Simulation summary

An O atom (neighbours Ga at 1.91 Å (which has 4 O), Zn at 2.07 Å (4 O), Zn at 2.09 Å (4 O), Zn at 2.12 Å (4 O)) in amorphous InGaZnO4 of low density (4.75 g/cm³) (defect-free, quenched sample 1, 1 eV broadening, energy scale calibrated to ZnO's measured peak) was studied in LAK with a full core hole on r2SCAN geometries (remark: not checked against measurements; a learned potential made the glass), where its σ_peak (O K-edge absorption, 1st of 2 peaks) equals 1.22 Mb and its O K-edge absorption cross section at the 2nd of 2 peaks equals 0.72 Mb.